With r2SCAN, we obtain for FeNi2Al3 [P-3m1] a density of 5.95 g/cm^3, an energy above the lowest-energy combination of other phases of 33 meV per atom, a cohesive energy of 4.64 eV/atom and a D(EF) of 0.39 per eV per atom.

With r2SCAN+rVV10, we obtain for TlFeSbCl6 [P-1] a density of 3.90 g/cm^3, an energy above the lowest-energy combination of other phases of 33 meV per atom and a cohesive energy of 3.12 eV/atom.